Computed values

compound, symmetry, case, method, remark, result
a-InGaZnO (In:Ga:Zn = 5:1:3), -, "Ga atom (bonded to 4 O; 3.35 Å from the defect) at an O vacancy holding one H (charge +1; as H on metal; the missing O was bonded to 1 Ga and 2 Zn; nearest metals Ga at 1.9 Å, Zn at 2.0 Å, Zn at 2.3 Å, In at 3.0 Å and Ga at 3.4 Å)", LAK on r2SCAN geometries, such values missed their lab check; a learned potential made the glass, quadrupole coupling C_Q of ⁷¹Ga 18.7 MHz
a-InGaZnO (In:Ga:Zn = 5:1:6), -, "mean spectrum of 8 random O atoms, pristine, quenched model 4, 1 eV broadening, energies calibrated against the measured ZnO peak", r2SCAN with a full core hole, not checked against measurements; a learned potential made the glass, peak cross-section of the O K-edge absorption (1st of 2 peaks) 0.87 Mb; peak cross-section of the O K-edge absorption (2nd of 2 peaks) 0.88 Mb
splitting of Al(C2H5)F2* into AlF2* and C2H5* on Al-terminated γ-TiAl(110), -, -, rev-vdW-DF2, this method missed its lab check; no saddle was found on the path, energy of the proposed path's top above the adsorbed reactant 0.56 eV; energy of the proposed path's top relative to the gas-phase reactant -1.41 eV
gas-phase ligand exchange between VCl4 and AlH3 to form VHCl3 and AlH2Cl, -, -, ωB97M-V//ωB97X-D3(BJ), not checked against measurements, reaction enthalpy at 298 K -42.7 kJ/mol; Gibbs energy of reaction at 100 °C and 1 bar -55.1 kJ/mol; Gibbs energy of reaction at 200 °C and 1 bar -58.5 kJ/mol; Gibbs energy of reaction at 300 °C and 1 bar -61.8 kJ/mol; Gibbs energy of reaction at 400 °C and 1 bar -65.2 kJ/mol
Al7BN8, Cm, "Be on B's site, an ordered alloy", DD-RSH-CAM, a lower state may be missing; a further charge may be stable; this method missed its lab check, lowest stable charge -1 e
melt-quenched amorphous InGaZnO4 (quench rate 3 K/ps), -, "O atom (bonded to 2 In and 1 Ga; to 3 In and 1 Ga without the defect; 1.84 Å from the defect) at interstitial H (charge -1; as a hydroxyl; nearest metals In at 2.5 Å, Zn at 2.6 Å, In at 2.6 Å, Ga at 2.8 Å and Zn at 2.8 Å)", HSE06 on r2SCAN geometries, "such values missed their lab check; a learned potential made the glass; it may ionize in a larger cell; metals trap two of the electrons, and in HSE06 such forms are almost never as stable as charge +1", quadrupole coupling C_Q of ¹⁷O 3.19 MHz
a shorted capacitor of tetragonal (P4mm) KNbO3 (001) between Al(001) electrodes, -, "17 cation planes thick, ending in NbO2, fcc Al strained to fit the film, abrupt single-domain model", PBEsol with a finer k-mesh on r2SCAN+rVV10 geometries, "the same calculation in HSE06 missed its lab check; sensitive to the k-mesh; carriers spilled into the film in r2SCAN+rVV10, so barriers and fields reflect a pinned band edge, not the interface", electron barrier (interface that the polarization points away from) -0.27 eV; electron barrier (interface that the polarization points toward) -0.26 eV; hole barrier (interface that the polarization points away from) 1.82 eV; hole barrier (interface that the polarization points toward) 1.81 eV
beta-gallia, "C2/m, no. 12", "Ga vacancy defect (Vac_Ga), Ga sublattice position coordinated by 4 O atoms, mean separation 1.84 Å, total spin magnetization 1 μB (charge state -2), 0 μB (charge state -3), metastable state of the -2 defect", DD-r2SCAN, one charge is never the lowest (negative U); such values missed their lab check, emission width at 0 K (electron capture at charge -2) 0.59 eV